First-principles data

PdZrMoSe6 (palladium zirconium molybdenum selenide) (Cm, No. 8), neutral boron interstitial (B_{i}), simulation box of 27 atoms
functional: DFT-LDA
D(E) averaged from about 0.4 eV below to about 0.4 eV above E_F: 0.324 states/eV per atom